DFT results

crystal; space group; system; functional; remark; defect formation energy [eV]
In2Al2NAs3; #38; neutral vacant Al site, relative to the pure elements, supercell of 32 atoms; r2SCAN-L; doubtful: it includes the strain energy of another functional's geometry; 3.3
pyrite-type PdN2; Pa-3; neutral N vacancy, 48-atom cell, Pd-rich; vdW-DF2; doubtful: it includes the strain energy of another functional's geometry; 2.2
SrNi2V2O8; #148; neutral vacant Ni site, relative to the pure elements, supercell of 52 atoms; HSE; doubtful: it includes the strain energy of another functional's geometry; 6.3
Li2SO4; #63; neutral Li-on-S antisite defect, relative to the pure elements, supercell of 42 atoms; r²SCAN; doubtful: the run may have ended in a false, metastable or unconverged electronic or spin state; 10.4
YSc2ZrSb2; #107; neutral vacant Sb site (next to 4 Sc, 4 Y and 1 Zr), relative to the pure elements, supercell of 30 atoms; HSE; doubtful: it includes the strain energy of another functional's geometry; 4.5
Sc3Sb2Te; #194; neutral Te self-interstitial, relative to the pure elements, supercell of 48 atoms; AM05; doubtful: it includes the strain energy of another functional's geometry; 3.0
Ru4Pt3; #139; neutral vacant Ru site (site 2 of 2), Ru-rich limit, 35-atom supercell; r²SCAN; -; 2.2
Sr3LaPd4; #123; neutral vacant Sr site (8-fold site), relative to the pure elements, supercell of 32 atoms; r²SCAN; -; 2.3
Ca4PAsBr2; #10; neutral vacant Ca site (next to 1 As, 3 Br and 2 P), relative to the pure elements, supercell of 32 atoms; r²SCAN; -; 4.8
CaMgCu; #57; neutral Ca self-interstitial, relative to the pure elements, supercell of 24 atoms; LDA; doubtful: it includes the strain energy of another functional's geometry; 1.9
Ti2PdCu2; P4/nmm; neutral Ti-on-Pd antisite, 40-atom cell, from the pure elements; r2SCAN+D3(BJ); -; 2.0
InGaPAs; #160; neutral vacant As site (site 2 of 4), relative to the pure elements, supercell of 48 atoms; TM; doubtful: it includes the strain energy of another functional's geometry; 2.1
BaSrBiAt; #160; neutral vacant Sr site, relative to the pure elements, supercell of 28 atoms; r2SCAN+D3(BJ); -; 3.9
ordered PuSe0.25S0.75; #221; neutral vacant Se site, relative to the pure elements, supercell of 32 atoms; r²SCAN; -; 4.7
Hf5MnSb2; #15; neutral Mn-on-Sb antisite defect, relative to the pure elements, supercell of 32 atoms; SevenNet-l3i5 (machine-learned potential); -; 1.3
HfPt3Se8; #164; neutral vacant Pt site (site 2 of 2), relative to the pure elements, supercell of 36 atoms; SevenNet-l3i5 (machine-learned potential); doubtful: it includes the strain energy of another functional's geometry; 1.8
Ca2MgPAs; Cmc21; neutral As vacancy, 30-atom cell, from the pure elements; LDA; doubtful: it includes the strain energy of another functional's geometry; 4.2
CdZnSeTe; #1; neutral vacant Te site (site 1 of 4), relative to the pure elements, supercell of 32 atoms; r2SCAN+D3(BJ)-ATM; doubtful: it includes the strain energy of another functional's geometry; 3.2
ordered W0.75Mo0.25; #139; neutral vacant Mo site, W-rich limit, 32-atom supercell; PET-MAD-S 1.6 (machine-learned potential); -; 3.4
FeMn2S4; #8; neutral vacant S site (site 3 of 3), relative to the pure elements, supercell of 28 atoms; HSE; doubtful: it includes the strain energy of another functional's geometry; 1.8
In2Ga2P3As; Pm; neutral P-on-As antisite (next to 1 Ga and 3 In), 32-atom cell, from the pure elements; r2SCAN+rVV10; -; -0.1
TiTa2W5; #139; neutral vacant W site (next to 8 W), relative to the pure elements, supercell of 32 atoms; SG4; doubtful: it includes the strain energy of another functional's geometry; 5.3
CaCu12; #12; neutral vacant Cu site (site 1 of 3), Ca-rich limit, 26-atom supercell; vdW-DF; doubtful: it includes the strain energy of another functional's geometry; 0.6
ordered AlAs0.8Sb0.2; #8; neutral vacant As site (site 4 of 4), relative to the pure elements, supercell of 50 atoms; r²SCAN; -; 4.4
La2Ir3RhGe4; P-4m2; neutral Ir-on-Ge antisite (site 3 of 3), 30-atom cell, from the pure elements; SevenNet-l3i5 (machine-learned potential); -; 2.5
Y4Rh3Pd; #123; neutral Pd-on-Rh antisite defect (site 2 of 3), relative to the pure elements, supercell of 32 atoms; PET-MAD-S 1.6 (machine-learned potential); -; -0.1
Mg12In3Bi; #123; neutral interstitial C, relative to the pure elements, supercell of 32 atoms; GGA-PBEsol; doubtful; 0.6
Na16Ba6N; #229; neutral Ba self-interstitial, relative to the pure elements, supercell of 46 atoms; r2SCAN-L; doubtful: it includes the strain energy of another functional's geometry; 0.8
ordered Si0.5Ge0.3125Sn0.1875; #156; neutral Si-on-Ge antisite defect (site 5 of 5), relative to the pure elements, supercell of 64 atoms; GAM; doubtful: it includes the strain energy of another functional's geometry; 0.0
Mg3Zn4O7; #12; neutral vacant Zn site (site 1 of 2), relative to the pure elements, supercell of 42 atoms; mBEEF; doubtful: it includes the strain energy of another functional's geometry; 4.7
ordered In0.6Al0.4Sb; #119; neutral vacant In site (site 1 of 2), relative to the pure elements, supercell of 30 atoms; GGA-PBEsol; -; 2.2
SrLa3Al8; Cm; neutral La-on-Al antisite (site 1 of 4), 36-atom cell, from the pure elements; r²SCAN; -; 1.8